We ran r2SCAN ΔSCF on r2SCAN+rVV10 geometries on a surface Mo atom (bonded to H and 10 Mo, and to 2 C of the adsorbate; 0.2 Å above the adsorbate-free surface's top heavy atom) beside intact adsorbed (benzene)(1,3-cyclohexadiene)ruthenium on pristine molybdenum (110) substrate (coverage = 0.89/nm2) (remark: its lab check passed, but had no case like this; partly dissociated, with a bond stretched by over 18%) and found that its Fermi-referenced Mo 3d5/2 XPS binding energy calibrated to a single measured peak is 228.09 eV, its Mo 3d5/2 CLS relative to the substrate component is 0.19 eV, its initial-state part of BE(Mo 3d5/2) − BE(substrate Mo 3d5/2) is 0.30 eV and its final-state contribution to the Mo 3d5/2 core-level shift relative to the substrate peak is -0.11 eV.